Simulation summary

r²SCAN run on TiW4C5 (titanium tungsten carbide) (R3m, #160) finished: formation energy = -0.32 eV per atom
r2SCAN+U run on NiCoMnF6 (nickel cobalt manganese fluoride) (Cmmm, #65) finished: mass density = 4.40 g/cm^3, formation energy with respect to competing phases = 3 meV atom⁻¹
r2SCAN+rVV10 run on Eu3GeS4Br2 (R3, #146) finished: V/N = 28.3 Å³ per atom
r²SCAN run on NbGaAl2 (I-4m2) finished: V/N = 15.6 Å³ per atom
GGA-PBE run on PbS (Ima2) finished: calculated Eg (direct) = 1.75 eV; vs lab value: PbS (rocksalt, Fm-3m): smallest direct gap = 0.41 eV (300 K)
r2SCAN+U run on Mn2LaAsF4 (I-4m2, #119) finished: mass density = 4.50 g/cm^3, formation energy with respect to competing phases = 157 meV atom⁻¹
r²SCAN run on CaPt(CN)2 (Cmcm) finished: net magnetic moment μ = 0.00 μB/atom
r²SCAN run on KLaPt2S6 (potassium lanthanum platinum sulfide) (C2/m, #12) finished: mass density = 4.64 g/cm^3, formation energy with respect to competing phases = 112 meV atom⁻¹, cohesion energy = 4.43 eV per atom